[HISS] SrAg4Zn (space group P-6m2): Voigt–Reuss–Hill shear modulus = 26.03 GPa, Hill-averaged Young's modulus = 68.09 GPa, elastic constant C11 = 89.44 GPa, elastic constant C12 = 36.72 GPa, elastic constant C13 = 41.90 GPa, elastic constant C33 = 116.9 GPa
[SevenNet-l3i5 (machine-learned potential)] TaLiO₂ (space group No. 160): Voigt–Reuss–Hill shear modulus = 42.23 GPa, Hill-averaged Young's modulus = 117.7 GPa, elastic constant C11 = 400.5 GPa, elastic constant C12 = 179.4 GPa, elastic constant C13 = 85.99 GPa, elastic constant C33 = 247.1 GPa
[PET-OMat-S (machine-learned potential)] BaPtAl2 (space group Cmcm): Voigt–Reuss–Hill shear modulus = 27.18 GPa, Hill-averaged Young's modulus = 70.08 GPa, polycrystalline Poisson's ratio ν (Hill average) = 0.289, longitudinal sound speed in the polycrystalline material = 3.750 km s⁻¹, S-wave velocity of the polycrystalline material = 2.043 km s⁻¹, Debye temperature from elastic constants = 233.2 K
[MACE-MPA-0 (machine-learned potential)] Ca3Au2Mg2Sb4 (space group P-3m1): Voigt–Reuss–Hill shear modulus = 25.05 GPa, Hill-averaged Young's modulus = 63.51 GPa, elastic constant C11 = 96.10 GPa, elastic constant C12 = 44.16 GPa, elastic constant C13 = 23.37 GPa, elastic constant C33 = 57.96 GPa
[PET-OMat-S (machine-learned potential)] CoRu₄WMo₂ (space group No. 12): Voigt–Reuss–Hill shear modulus = 124.2 GPa, Hill-averaged Young's modulus = 323.1 GPa, polycrystalline Poisson's ratio ν (Hill average) = 0.301, longitudinal sound speed in the polycrystalline material = 5.964 km s⁻¹, S-wave velocity of the polycrystalline material = 3.182 km s⁻¹, Debye temperature from elastic constants = 437.0 K
[DFT-PBEsol] NaCrTe2 (space group P-3m1): Voigt–Reuss–Hill shear modulus = 22.84 GPa, Hill-averaged Young's modulus = 57.53 GPa, elastic constant C11 = 79.96 GPa, elastic constant C12 = 25.85 GPa, elastic constant C13 = 23.92 GPa, elastic constant C33 = 56.77 GPa
[PET-OMat-S (machine-learned potential)] PbCoCu₂Se₄ (space group No. 121): Voigt–Reuss–Hill shear modulus = 12.46 GPa, Hill-averaged Young's modulus = 34.74 GPa, elastic constant C11 = 69.81 GPa, elastic constant C12 = 51.30 GPa, elastic constant C13 = 48.94 GPa, elastic constant C33 = 58.98 GPa
[DFT-PBEsol] ordered Cs₀.₅Rb₀.₅ZnSb₀.₅P₀.₅ (space group No. 164): Voigt–Reuss–Hill shear modulus = 19.28 GPa, Hill-averaged Young's modulus = 47.89 GPa, elastic constant C11 = 78.29 GPa, elastic constant C12 = 30.74 GPa, elastic constant C13 = 8.99 GPa, elastic constant C33 = 44.13 GPa
[PET-OMAD-S (machine-learned potential)] ZnInSnN3 (space group Cc): Voigt–Reuss–Hill shear modulus = 58.56 GPa, Hill-averaged Young's modulus = 153.6 GPa, polycrystalline Poisson's ratio ν (Hill average) = 0.312, longitudinal sound speed in the polycrystalline material = 5.657 km s⁻¹, S-wave velocity of the polycrystalline material = 2.959 km s⁻¹, Debye temperature from elastic constants = 407.9 K
[PET-OMat-S (machine-learned potential)] ordered Ga₀.₂In₀.₈As₀.₂P₀.₈ (space group No. 160): Voigt–Reuss–Hill shear modulus = 31.33 GPa, Hill-averaged Young's modulus = 79.75 GPa, elastic constant C11 = 106.1 GPa, elastic constant C12 = 38.07 GPa, elastic constant C13 = 30.41 GPa, elastic constant C33 = 117.0 GPa
[EAM (force field)] Ni₃PdPtCo₅ (space group No. 38): Voigt–Reuss–Hill shear modulus = 60.44 GPa, Hill-averaged Young's modulus = 163.1 GPa, polycrystalline Poisson's ratio ν (Hill average) = 0.350, longitudinal sound speed in the polycrystalline material = 4.893 km s⁻¹, S-wave velocity of the polycrystalline material = 2.353 km s⁻¹, Debye temperature from elastic constants = 346.5 K
[PET-MAD-S 1.6 (machine-learned potential)] potassium hexafluorobromate(V) (space group No. 166): Voigt–Reuss–Hill shear modulus = 10.46 GPa, Hill-averaged Young's modulus = 26.93 GPa, elastic constant C11 = 39.01 GPa, elastic constant C12 = 17.36 GPa, elastic constant C13 = 7.77 GPa, elastic constant C33 = 46.26 GPa